First-principles data

- the gas-phase protolysis Al(C2H5)3 + CH3C(O)OH → Al(CH3C(O)O)(C2H5)2 + C2H6: ωB97X-D3(BJ) entropy of reaction at 298 K and 1 bar -40.5 J/(mol K), zero-point energy correction to the reaction enthalpy 4.2 kJ mol⁻¹
- clean GaN(10-10) surface, ordered monolayer of the carboxylic acid C13H23F3O2 (R-COOH → RCOO* + H*, R = 12,12,12-trifluorododecyl, H* on a surface anion), molecular coverage 3.04 nm⁻², 1 per periodic cell: rev-vdW-DF2 (remark: this kind of calculation missed its lab check; such changes were mostly too negative) Φ_coated − Φ_uncoated (step in E_vac at zero band bending) -0.79 eV
- zinc-blende Si0.5Ge0.5, Sb_Si–V_Si, chemically ordered alloy, total spin moment of 0 μ_B in the +1 charge state and 1 μ_B in the 0 charge state: HSE06 (remark: the same atoms are lower as another defect; the spin is unsure; such values missed their lab check) full width at half maximum of the emission band at 0 K for electron capture at charge +1 0.10 eV, FWHM at 0 K of the luminescence from hole capture by a centre of charge 0 0.08 eV
- amorphous Si3N4 with NH2 and NH surface densities of 4.3 and 4.3 nm⁻², etch step (*N)2(*NH)SiF + HF(g) → (*N)(*NH)SiF2 + *NH (HF breaking the Si-N back bond (to *N)), site: Si, initial bonds: F 1.61 Å, N 1.70 Å, N 1.78 Å, N 1.82 Å, bond broken: 1.78 Å, cell area: 1.16 nm²: r²SCAN+rVV10 (remark: this method missed its lab check on barriers; a higher saddle may lie on the way; its edge-sharing tetrahedra may be unusually reactive; one patch of a glass that a learned potential made; one site of one small amorphous model; the surface is metastable, as it has a lower form) transition-state energy relative to the separated reactants 0.66 eV, backward activation energy Ea,b 2.04 eV
- hexagonal boron nitride, Be_B–Be_B, at the measured lattice, charge -1, spin 1/2, about C2 symmetry, nucleus: N with 2 B at 1.41 Å and 1 Be at 1.56 Å, 2.59 Å from the atom with the most spin, mean of 2 alike: r²SCAN on HSE06 geometries (remark: in a test radical the isotropic part was over 25% off the all-electron value) isotropic ¹⁴N hfcc 8.23 MHz, axial part b of the ¹⁴N hyperfine interaction (A∥ = a_iso + 2b) 3.43 MHz
- RhCl(PF3)2 on CO-precovered Rh(111) (7.6 CO/nm²), 1.57 nm² surface supercell: optB88-vdW//rev-vdW-DF2 (remark: the same calculation in rev-vdW-DF2 missed its lab check on clean surfaces) adsorption energy ΔE_ads (exothermic negative) -2.79 eV
- reaction Al(CH3CH(CH2)CH3)2(iPr-amd)* → Al(CH3CH(CH2)CH3)2* + iPr-amd* on Al-terminated Ni2Al3(10-11), iPr-amd: N,N'-diisopropylacetamidinate: harmonic transition-state theory on RPBE//rev-vdW-DF2 (remark: the barrier may be far too high, as the path may not begin at the reactant's lowest pose) log10 of the reverse rate constant in s⁻¹ at 300 °C, per site at unit coverages -3.2, log10 of the reaction probability per gas-surface collision at 300 °C -19.4
- wurtzite aluminum nitride in P6_3mc, hexagonal, Li_Al–Li_Al, most favourable atomic arrangement for each defect charge: r²SCAN (remark: the pair may not be bound; not checked against measurements) trap level Et − Ev (2-/3-) 1.72 eV, pressure coefficient of the (-2/-3) charge transition level with respect to the valence band edge 4 meV/GPa, rate of change with pressure of EC − ET for the (-2/-3) level 38 meV/GPa